Calculated properties

B2BaGa2O7(110) in Cmcm, top layer O, then GaO2, from the bulk band edges by r2SCAN meta-GGA → E_vac − E_CBM 2.01 eV